Calculated properties

## NiSi64 (R-3m), Tl on Ni's site
the study of a defect (r2SCAN, against HSE06's band edges) results
defect formation energy for a midgap Fermi level, minimized over the allowed atomic chemical potentials: 2.87 eV

## ordered In₁.₅Al₀.₅O₃ (#148), Be interstitial
the study of a defect (r2SCAN, against HSE06's band edges) results
defect formation energy for a midgap Fermi level, minimized over the allowed atomic chemical potentials: 0.42 eV
interstitial E_f at E_F = E_g/2 (elemental chemical potential): -2.60 eV